DFT results

Within LDA, SnCrO2 [No. 194] ((11-20)-plane biaxial strain: -0.75%) (remark: doubtful: the average over energy may be far from the value at the Fermi level itself, and can even change the other way) is found to have a density of states N(E) averaged over approximately E_F ± 0.2 eV of 0.131 states/eV per atom and a spin polarisation near the Fermi level of 23.62 %.

PdBaGe3 [No. 107] (ε_[110] = -2%, uniaxial) was studied in optB88-vdW, where its density of states N(E) averaged over approximately E_F ± 0.2 eV equals 0.410 states/eV per atom, its strain energy per atom equals 2.375 meV atom⁻¹ and its tension-positive uniaxial stress equals -1.563 GPa.

Within PBEsol+SOC, Sm2Rh6BC [Fm-3m] is found to have a density of states N(E) averaged over approximately E_F ± 0.2 eV of 2.274 states/eV per atom, a highest spin magnetic moment among all atomic sites of 5.144 μ_B and a highest atom-resolved orbital moment m_L in absolute value of 2.146 μ_B.

Sc3RhNi2 [P4/mmm] was studied in HSE06, where its density of states N(E) averaged over approximately E_F ± 0.2 eV equals 0.437 states/eV per atom.